[rev-vdW-DF2] loss of one H atom from adsorbed HCOOH to the Ru(0001) surface, leaving COOH* and H*, at an oxygen precoverage of 5.9 atoms per nm², 1.02 nm² cell (remark: this method missed its lab check on clean surfaces' barriers; the barrier may be too high, as the path starts above the reactants' lowest state): activation barrier from the adsorbed reactant = 0.84 eV, reverse activation barrier from the separately adsorbed products = 0.90 eV, energy of the transition state less that on the clean surface, both relative to the gas = 0.46 eV
[rev-vdW-DF2] reaction Ir(MeCp)(cod)* → Ir(cyclo[C(CH2)CHCHCHCH])(cod)* + H* on Ir(211) precovered with 1.1 (MeCp) per nm², 1.82 nm² cell, cod: 1,5-cyclooctadiene (remark: this method missed its lab check on clean surfaces' barriers; an adsorbate's ring lies on the surface, and has nearly left its metal): activation barrier from the adsorbed reactant = 0.29 eV
[rev-vdW-DF2] loss of one H atom from adsorbed (CH3)2NNH2 to the Rh(111) surface, leaving CH3N(CH2)NH2* and H*, at a fluorine precoverage of 9.9 atoms per nm², 1.01 nm² cell (remark: this method missed its lab check on clean surfaces' barriers): activation barrier from the adsorbed reactant = 0.40 eV, energy of the transition state less that on the clean surface, both relative to the gas = -1.69 eV
[RPBE//rev-vdW-DF2] loss of one H atom from adsorbed CH3CH2OH to the Mo(110) surface, leaving CH2CH2OH* and H*, at an oxygen precoverage of 10.7 atoms per nm², 1.12 nm² cell (remark: the layer has a lower arrangement that the search missed; the layer rearranges into a higher form than its reference, and a lower one may exist): activation barrier from the adsorbed reactant = 1.32 eV, energy of the transition state less that on the clean surface, both relative to the gas = 0.31 eV
[optB88-vdW//rev-vdW-DF2] the reaction Cu(hfac)(cod)* → Cu(cyclo[CCH2CH2CHCHCH2CH2CH])(hfac)* + H* on Al-terminated θ-CuAl2(001), cod: 1,5-cyclooctadiene, hfac: hexafluoroacetylacetonate (remark: the same calculation in rev-vdW-DF2 missed its lab check; a bond is so stretched that an adsorbate may be little more than its pieces; a lower path, on which other bonds change too, may exist; it probably has a faster way to split): activation barrier from the adsorbed reactant = 1.50 eV
[r2SCAN+rVV10//rev-vdW-DF2] the reaction Al(acac)Cl* → Al(acac)* + Cl* on Al-terminated Ni2Al3(10-11), acac: acetylacetonate (remark: the same calculation in rev-vdW-DF2 missed its lab check; the saddle has no imaginary mode on a rigid slab): activation barrier from the adsorbed reactant = 0.67 eV
[optB88-vdW//rev-vdW-DF2] Al(C2H5)2* fragmentation step giving Al(C2H5)* + C2H5* on a RuAl(110) slab with an Al/Ru mixed termination (remark: the same calculation in rev-vdW-DF2 missed its lab check): activation barrier from the adsorbed reactant = 0.01 eV
[rev-vdW-DF2] CH2CCCCH* fragmentation step giving CH2CCC* + CH* on a CoSi2(110) slab with an Co/Si mixed termination (remark: this method missed its lab check; the surface itself rearranges): activation barrier from the adsorbed reactant = 1.30 eV
[r2SCAN+rVV10//rev-vdW-DF2] AlH(CH3)Cl(ads) → AlHCl(ads) + CH3(ads) on NiAl(100) with Al termination (remark: the same calculation in rev-vdW-DF2 missed its lab check): activation barrier from the adsorbed reactant = 0.50 eV, energy of the transition state relative to the gas-phase reactant = -2.28 eV
[optB88-vdW//rev-vdW-DF2] reaction Ni(cyclo[CCHCHCHCH])(CH2CHCH2)* → Ni(CH2CHCH2)* + cyclo[CCHCHCHCH]* on Ni/Si-terminated NiSi(010) (axes b < a < c) (remark: the same calculation in rev-vdW-DF2 missed its lab check; an adsorbate's ring lies on the surface, and has nearly left its metal): activation barrier from the adsorbed reactant = 0.32 eV